Calculated properties

## tetragonal ordered SnS0.2Se0.8(110) surface (space group No. 139), 11.8 Å thick film
r²SCAN results
average nearest-neighbor distance: 2.709 Å
film thickness (nucleus to nucleus): 9.080 Å
shortest interatomic contact: 2.567 Å

## orthorhombic intermetallic Ba2SrAg(010) surface (space group No. 62), 16.6 Å thick film
r²SCAN results
average nearest-neighbor distance: 3.354 Å
film thickness (nucleus to nucleus): 15.28 Å
shortest interatomic contact: 3.284 Å

## rhombohedral hafnium carbide (Hf4C3) (space group No. 166), (11-20) surface, 8.2 Å thick film
r²SCAN results
average nearest-neighbor distance: 2.186 Å
film thickness (nucleus to nucleus): 6.422 Å
shortest interatomic contact: 2.096 Å

## monoclinic molybdenum indium oxide (MoInO4) (space group No. 14), (001) surface, 7.3 Å thick film
GGA-PBEsol results
average nearest-neighbor distance: 1.889 Å
film thickness (nucleus to nucleus): 7.029 Å
shortest interatomic contact: 1.701 Å

## hexagonal intermetallic SrPtGa(11-20) surface (space group No. 187), 10.8 Å thick film
r²SCAN results
average nearest-neighbor distance: 2.710 Å
film thickness (nucleus to nucleus): 8.681 Å
shortest interatomic contact: 2.405 Å

## tetragonal intermetallic Ba2SrGa(110) surface (space group No. 123), 5.8 Å thick film
r²SCAN results
average nearest-neighbor distance: 3.536 Å
film thickness (nucleus to nucleus): 3.110 Å
shortest interatomic contact: 3.330 Å

## Sn3Si6C (space group Imm2), (010) surface, 5.9 Å film
r²SCAN results
average nearest-neighbor distance: 2.318 Å
film thickness (nucleus to nucleus): 4.808 Å
shortest interatomic contact: 1.962 Å

## orthorhombic magnesium rhodium telluride (Mg5Rh6Te) (space group No. 65), (010) surface, 6.6 Å thick film
r²SCAN results
average nearest-neighbor distance: 2.624 Å
film thickness (nucleus to nucleus): 4.881 Å
shortest interatomic contact: 2.550 Å